Computed values

- EuAl(BO3)2 (R-3): DFT (r2SCAN) calculated Eg^dir 0.41 eV
- RbLi2PS4 (I-42m): HSEsol calculated Eg^dir 3.45 eV, mass density 2.46 g/cm^3, energy above the convex hull of competing phases 7 meV per atom
- ScNbPd2Sn2 (I-42d): DFT (r2SCAN) formation energy per atom -0.67 eV/atom
- KTiVO5 (Pmn21): r²SCAN+rVV10 shear elastic modulus 29.3 GPa, Young's modulus of elasticity 71 GPa
- V3GeN (Cmcm): DFT (r2SCAN) mass density 6.78 g/cm^3, E_coh per atom 5.34 eV/atom, DOS(EF) 0.73 per eV per atom
- LiFeVO4 (Cmcm): DFT (r2SCAN) formation energy per atom -2.23 eV/atom
- Sr2Eu2Sb2O (I4/mmm): r²SCAN+U, with Eu²⁺ and U = 5 eV lowest empty 4f level in r2SCAN+U 9.1 eV, energy position of the topmost occupied 4f state from r²SCAN+U -1.0 eV
- beta-silver gallium oxide: DFT (PBE) net spin moment 0.00 μB/atom
- lithium chromate(V) (Li3CrO4) (Pmn21): DFT (r2SCAN) formation energy per atom -2.21 eV/atom
- Mg3Cd (P63/mmc): DFT (r2SCAN) shear elastic modulus 26 GPa, Young's modulus of elasticity 65 GPa
- vacancy-ordered double perovskite cesium hexabromoplatinate: DFT (r2SCAN) volume 35.0 Å³/atom
- NaCuVF6 (Pc): DFT (r2SCAN) energy above the convex hull of competing phases 14 meV per atom